{"formula": "Li3BrI2(100) slab", "sg": "Imm2", "case": "10.9 Å thick", "xc": "r2SCAN meta-GGA", "specific surface energy [J/m²]": 0.2}
{"formula": "BaAl2Sn2(100) slab", "sg": "I4/mmm", "case": "4.7 Å thick", "xc": "r2SCAN meta-GGA", "remark": "doubtful: it includes the strain energy of another functional's geometry", "specific surface energy [J/m²]": 0.6}
{"formula": "MgY3Ir2(110) slab", "sg": "P4/mmm", "case": "9.8 Å thick", "xc": "r2SCAN+rVV10", "specific surface energy [J/m²]": 1.4}
{"formula": "V3Mo2Cr4(10-10) slab", "sg": "P-3m1", "case": "3.6 Å thick", "xc": "N12", "remark": "doubtful: it includes the strain energy of another functional's geometry", "specific surface energy [J/m²]": 3.3}
{"formula": "NiCu2Sn4(001) slab", "sg": "C2/m", "case": "10.3 Å thick", "xc": "r2SCAN meta-GGA", "specific surface energy [J/m²]": 0.7}
{"formula": "Y2ScGe2(100) slab", "sg": "P4/mbm", "case": "10.9 Å thick", "xc": "r2SCAN+SOC", "remark": "doubtful: it includes the strain energy of another functional's geometry", "specific surface energy [J/m²]": 1.6}
{"formula": "Sn2Ge3Se4Te", "sg": "Cm", "case": "(010) surface, 8.2 Å film", "xc": "HSE06 hybrid DFT", "specific surface energy [J/m²]": 0.2}
{"formula": "ScTiSi(001) slab", "sg": "P4/nmm", "case": "21.5 Å thick", "xc": "r2SCAN+rVV10", "remark": "doubtful: it includes the strain energy of another functional's geometry", "specific surface energy [J/m²]": 1.2}
{"formula": "KNCO", "sg": "R3m", "case": "(11-20) surface, 6.2 Å film", "xc": "r2SCAN+rVV10", "specific surface energy [J/m²]": 0.2}
{"formula": "La2Ni2O5(101) slab", "sg": "P42/m", "case": "8.3 Å thick", "xc": "DFT (PBEsol)", "remark": "doubtful: the cell isn't fully relaxed", "specific surface energy [J/m²]": 1.2}
{"formula": "Sc6As2S(110) slab", "sg": "C2/m", "case": "3.5 Å thick", "xc": "HSE06 hybrid DFT", "remark": "doubtful: it includes the strain energy of another functional's geometry", "specific surface energy [J/m²]": 1.4}
{"formula": "PtPdCu2", "sg": "Fm-3m", "case": "(110) surface, 10.5 Å film", "xc": "r2SCAN+SOC", "specific surface energy [J/m²]": 1.7}
{"formula": "Hf2Pd3Ag", "sg": "P4mm", "case": "(110) surface, 7.3 Å film", "xc": "r2SCAN meta-GGA", "specific surface energy [J/m²]": 1.6}
{"formula": "Na2Li2IrO4(001) slab", "sg": "C2/m", "case": "12.0 Å thick", "xc": "r2SCAN meta-GGA", "specific surface energy [J/m²]": 0.5}
{"formula": "SrPtIn", "sg": "P-62m", "case": "(10-10) surface, 6.6 Å film", "xc": "SevenNet-0 (machine-learned potential)", "specific surface energy [J/m²]": 0.5}
{"formula": "Heusler Ni2MnIn(110) slab", "case": "6.3 Å thick", "xc": "AM05", "remark": "doubtful: it includes the strain energy of another functional's geometry", "specific surface energy [J/m²]": 1.9}